DFT results

At the DFT (r2SCAN) level, AgTaO3 (No. 167) shows an energy above hull of 0.0 meV/atom, a cohesive energy of 6.10 eV/atom, a density of 9.23 g/cm³ and a formation energy with spin-orbit coupling of -2.226 eV/atom. In the lab, AgTaO3 (perovskite type) shows a density of 9.244 g/cm³ (X-ray cell volume). At the hybrid DFT (HSE06) level, F on Te's site in Pr2O2Te (I4/mmm) (remark: 4f levels left out) shows a transition level above valence band (+1/0) of 2.29 eV and a transition level below conduction band (+1/0) of 0.07 eV. According to DFT (r2SCAN), a random alloy of Sr0.619Ba0.381TiO3 (No. 221) (remark: The cell didn't keep the structure that is given, since the atoms of one kind of site moved 0.09 Å together, so its values are those of a distorted form) has an energy of formation of -3.4 eV/atom. According to PBE0, C on O's site next to Li on Ga's site in β-Ga2O3 (C2/m) (remark: C_O–Li_Ga(-1) has rearranged away from the named sites; C_O–Li_Ga(-2) has rearranged away from the named sites) has a transition level above valence band (-1/-2) of 4.05 eV.